Relaxed structures from a DFT study of Si on Hf's site in a stack of monoclinic HfO2(001) between TaC(001) electrodes

They can include metastable forms and reference structures, such as a clean host or a free molecule. Learned potentials proposed many of the starting structures, and made any amorphous part.

A periodic cell (C65Hf60O120Ta65), relaxed in r2SCAN:
310
Lattice="11.465 0 0 0.1213 11.555 0 0.0955 0.932 28.1631" pbc="T T T"
Ta 11.377 0.459 0.027
C 10.894 2.704 0.018
C 3.849 3.537 -0.002
C 8.322 4.487 -0.001
C 1.23 5.351 0.002
Ta 3.386 5.699 0.029
Ta 5.185 8.548 0.022
Ta 9.777 9.369 0.013
C 9.169 0.049 0.064
Ta 4.245 1.331 0.06
Ta 8.804 2.315 0.083
Ta 1.599 3.136 0.078
Ta 6.112 3.934 0.073
Ta 7.96 6.651 0.053
Ta 0.872 7.568 0.058
C 4.874 10.686 0.077
Ta 7.117 11.192 0.079
Ta 10.515 4.968 0.203
Ta 5.632 6.221 2.136
C 11.359 0.47 2.221
Ta 2.092 0.898 2.211
C 4.307 1.349 2.208
Ta 6.541 1.817 2.193
C 1.668 3.129 2.222
Ta 3.907 3.572 2.229
C 6.085 4.022 2.242
C 3.471 5.795 2.2
C 7.878 6.696 2.217
Ta 10.108 7.199 2.247
C 0.85 7.58 2.229
Ta 3.054 8.025 2.203
C 5.276 8.468 2.19
Ta 7.506 8.902 2.17
C 9.691 9.368 2.223
Ta 0.422 9.826 2.229
C 2.644 10.241 2.194
C 7.071 11.133 2.229
Ta 9.292 11.551 2.249
C 8.729 2.253 2.252
Ta 10.909 2.636 2.256
Ta 8.239 4.496 2.264
C 10.512 4.925 2.251
Ta 1.321 5.365 2.256
Ta 4.853 10.69 2.252
C 2.099 0.915 4.423
Ta 4.314 1.359 4.421
C 6.517 1.802 4.441
Ta 1.64 3.14 4.423
C 3.88 3.575 4.432
Ta 3.477 5.803 4.423
C 5.677 6.249 4.432
Ta 7.884 6.705 4.446
C 3.053 8.021 4.426
Ta 5.276 8.453 4.427
C 7.479 8.91 4.441
C 0.435 9.805 4.442
Ta 2.652 10.233 4.442
C 4.845 10.683 4.433
Ta 11.379 0.476 4.459
Ta 8.726 2.252 4.457
C 10.928 2.695 4.48
Ta 6.116 4.038 4.453
C 8.313 4.477 4.467
Ta 10.502 4.918 4.458
C 1.251 5.355 4.46
C 10.097 7.139 4.48
Ta 0.841 7.572 4.451
Ta 9.679 9.353 4.471
Ta 7.039 11.126 4.451
C 9.271 11.586 4.461
Ta 2.111 0.983 6.618
C 4.306 1.361 6.634
Ta 3.877 3.622 6.636
Ta 3.045 7.953 6.645
Ta 0.38 9.789 6.641
Ta 4.896 10.659 6.61
C 11.362 0.471 6.681
Ta 6.52 1.808 6.686
C 8.722 2.246 6.685
Ta 10.912 2.692 6.73
C 1.67 3.14 6.673
C 6.094 4.027 6.655
Ta 8.302 4.474 6.673
C 10.5 4.917 6.73
Ta 1.265 5.338 6.67
C 3.467 5.794 6.668
Ta 5.665 6.248 6.714
C 7.879 6.696 6.704
Ta 10.087 7.156 6.713
C 0.837 7.584 6.679
C 5.271 8.46 6.656
Ta 7.503 8.937 6.704
C 9.677 9.37 6.712
C 2.64 10.235 6.654
C 7.053 11.14 6.66
Ta 9.236 11.578 6.668
Ta 2.656 10.198 8.694
Ta 11.437 0.473 8.826
C 2.155 0.923 8.832
Ta 4.233 1.361 8.788
C 3.856 3.558 8.809
Ta 6.127 4.014 8.805
Ta 0.799 7.599 8.846
Ta 5.22 8.476 8.85
Ta 6.987 11.121 8.837
C 6.484 1.827 8.921
Ta 8.777 2.197 8.853
Ta 1.635 3.161 8.878
C 8.28 4.471 8.872
Ta 10.502 4.922 8.876
Ta 3.365 5.767 8.869
C 5.659 6.208 8.942
Ta 7.964 6.718 8.891
C 3.047 8.031 8.904
Ta 9.721 9.44 8.858
C 0.441 9.821 8.876
C 4.815 10.662 8.869
C 9.277 11.6 8.906
C 1.245 5.354 8.97
C 7.498 8.942 8.974
C 10.905 2.688 9.123
C 10.089 7.145 9.117
O 4.397 1.471 10.892
O 8.371 2.292 10.946
O 5.519 8.235 10.873
O 6.756 11.411 10.928
O 1.014 11.782 10.888
O 1.798 2.947 11.045
O 3.645 5.507 10.951
O 7.66 6.282 11.014
O 6.009 3.982 11.114
Hf 6.344 1.955 11.249
Hf 5.612 6.085 11.181
O 9.93 10.117 11.327
Hf 2.601 1.085 11.652
Hf 9.913 3.145 11.735
Hf 1.15 7.792 11.907
Hf 8.002 10.236 11.878
O 3.01 7.916 11.957
Hf 2.546 4.382 12.223
Hf 9.21 6.621 12.153
Hf 11.336 11.129 12.309
O 1.182 5.866 12.378
Hf 4.556 9.059 12.379
O 3.498 10.776 12.404
O 10.542 1.469 12.557
O 8.255 8.359 12.559
O 10.067 4.884 12.991
O 0.951 9.516 13.118
O 3.205 2.515 13.184
O 5.511 7.18 13.191
O 10.89 7.459 13.316
O 8.123 11.655 13.26
O 6.321 9.829 13.354
O 1.501 0.579 13.456
O 5.872 1.737 13.495
O 8.656 2.889 13.463
O 4.1 4.95 13.536
O 8.14 6.257 13.896
O 1.239 3.964 13.951
O 10.533 10.932 14.222
Hf 0.27 5.715 14.307
Hf 7.147 8.08 14.332
O 3.765 8.765 14.296
Hf 9.388 1.211 14.416
Hf 4.849 3.283 14.413
Hf 2.614 10.473 14.368
Hf 6.417 11.542 14.619
Hf 1.673 2.182 14.787
Hf 8.579 4.457 14.75
Hf 4.091 6.735 14.763
Hf 10.925 9.049 14.827
O 2.024 6.535 15.012
O 4.378 11.329 14.996
O 6.572 4.139 15.094
O 8.92 8.769 15.141
O 11.15 1.934 15.161
O 10.483 4.745 15.707
O 3.57 2.49 15.778
O 5.973 7.046 15.782
O 1.369 9.388 15.756
O 8.236 11.722 15.798
O 11.225 7.187 16.002
O 6.63 9.554 15.963
O 2.119 11.841 16.021
O 8.866 2.613 16.051
O 4.338 4.936 16.117
O 5.867 1.074 16.416
O 8.225 5.455 16.628
O 1.327 3.158 16.671
O 3.675 7.667 16.675
O 10.558 9.967 16.729
Hf 3.902 0.586 16.93
Hf 10.776 2.879 16.99
Hf 6.221 5.194 17.007
Hf 1.67 7.505 16.953
Hf 8.516 9.796 16.962
Hf 7.604 1.584 17.396
Hf 3.058 3.912 17.436
Hf 9.943 6.205 17.402
Hf 5.394 8.502 17.373
Hf 0.83 10.799 17.402
O 11.153 1.003 17.711
O 8.919 7.944 17.749
O 4.429 10.304 17.686
O 6.673 3.393 17.817
O 2.045 5.681 17.754
O 3.931 2.189 18.345
O 10.838 4.517 18.366
O 6.282 6.805 18.405
O 1.737 9.098 18.374
O 8.604 11.433 18.361
O 9.287 2.457 18.64
O 7.05 9.395 18.619
O 2.501 11.691 18.586
O 0.141 7.095 18.676
O 4.74 4.754 18.761
O 6.512 1.248 19.186
O 4.379 8.229 19.239
O 2.04 3.633 19.28
O 8.919 5.904 19.307
O 11.347 10.547 19.313
Hf 10.155 0.723 19.581
Hf 5.636 3.061 19.644
Hf 1.074 5.41 19.619
Hf 7.946 7.7 19.628
Hf 3.376 9.999 19.576
Hf 2.419 1.749 19.954
Hf 9.378 4.073 20.009
Hf 7.136 11.005 20.018
Hf 4.836 6.436 20.075
Hf 0.204 8.7 20.075
O 0.402 1.53 20.326
O 9.656 8.529 20.34
O 2.82 6.106 20.437
O 5.113 10.728 20.37
O 7.384 3.671 20.509
O 4.294 2.066 20.92
O 9.005 11.275 20.942
O 11.259 4.366 20.967
O 2.114 9.006 21.03
O 6.721 6.654 21.057
O 9.605 2.181 21.232
O 2.805 11.464 21.167
O 0.57 6.811 21.336
O 7.362 9.162 21.257
O 5.171 4.472 21.49
O 2.038 2.74 21.838
O 4.427 7.548 21.823
O 6.749 12.146 21.872
O 9.052 4.912 21.956
O 11.277 9.662 21.992
Hf 11.488 2.463 22.226
Hf 4.731 11.783 22.159
Hf 7.096 4.725 22.34
Hf 2.471 7.165 22.265
Hf 9.223 9.468 22.255
Hf 8.331 1.396 22.616
Hf 3.696 3.445 22.588
Hf 1.567 10.503 22.641
Hf 10.815 5.701 22.683
Hf 6.164 8.118 22.735
O 9.64 7.436 22.766
O 0.585 12.246 23.044
O 3.104 5.388 23.08
O 5.298 10.052 23.14
O 4.565 1.836 23.499
O 7.261 3.021 23.468
O 9.161 11.258 23.49
O 0.24 4.02 23.553
O 6.949 6.315 23.692
O 2.441 8.807 23.702
O 3.25 11.395 23.67
O 9.959 2.127 23.846
O 7.85 8.976 23.872
O 1.035 6.648 24.017
O 4.982 7.897 24.404
O 2.805 3.307 24.506
O 9.835 5.372 24.599
Hf 8.809 7.099 24.62
O 0.624 10.326 24.592
Hf 4.078 9.747 24.77
Hf 10.72 11.784 24.802
Hf 2.257 5.21 24.981
Hf 3.279 1.432 25.14
Hf 0.702 8.418 25.136
O 10.314 8.162 25.245
Hf 10.631 3.53 25.392
Hf 6.786 2.702 25.895
Hf 5.682 6.666 25.869
Hf 7.633 10.137 25.851
O 7.252 12.144 25.921
O 11.378 1.635 25.988
O 6.203 4.742 25.99
O 3.595 6.306 25.973
O 4.776 2.123 26.118
O 8.769 3.148 26.116
O 0.933 4.334 26.114
O 7.573 7.709 26.097
O 5.596 9.773 26.063
O 9.638 10.623 26.065
O 3.134 11.162 26.067
C 2.209 1.853 28.009
C 6.649 2.714 28.114
C 5.729 7.12 28.057
C 3.168 8.946 28.062
C 7.601 9.89 28.068
C 0.549 10.744 28.091
Ta 2.726 11.177 28.135
C 10.193 8.071 28.15
